WMoRu6 (P-3m1), (0001) surface, 8.6 Å film by r²SCAN -> average nearest-neighbor distance 2.547 angstrom, distance between the top and bottom atomic planes of the slab 6.393 angstrom, smallest interatomic separation 2.528 angstrom